Compound & Space group & Case & Theory & Remark & Result \\
\hline
B2 PdAl & Pm-3m & (110) surface, 6.5 Å film & GGA-PBEsol & - & electronic density of states near the Fermi level (within about 0.2 eV) 0.412 states/eV per atom \\
LiCd & - & (111) film, about 8 Å thick & PBE+D3(BJ) & - & electronic density of states near the Fermi level (within about 0.2 eV) 0.426 states/eV per atom \\
Co-Cu compound Co2Cu3 & #71 & (001) surface plane, 12.2 Å thick film & GGA-PBEsol & - & electronic density of states near the Fermi level (within about 0.2 eV) 0.969 states/eV per atom; spin polarization P close to the Fermi level -65.38 %; max. atomic spin moment m_s 1.670 Bohr magnetons \\
titanium nitride(001) slab & - & 8.4 Å thick film & WC & - & electronic density of states near the Fermi level (within about 0.2 eV) 0.546 states/eV per atom \\
ordered Cd0.5Zn0.5Sb2 & #22 & - & GGA-PBE & doubtful & electronic density of states near the Fermi level (within about 0.2 eV) 0.051 states/eV per atom \\
palladium(001) slab & - & 17.7 Å thick film & GGA-PBE & - & electronic density of states near the Fermi level (within about 0.2 eV) 2.219 states/eV per atom \\
zirconium nitride & - & thin film exposing the (10-10) face, t ≈ 8 Å, outermost Zr atoms replaced with Hf & DFT-LDA & - & electronic density of states near the Fermi level (within about 0.2 eV) 0.388 states/eV per atom \\
zirconium ruthenium phosphide(001) slab & #62 & 3.6 Å thick film & GGA-PBE & - & electronic density of states near the Fermi level (within about 0.2 eV) 0.666 states/eV per atom \\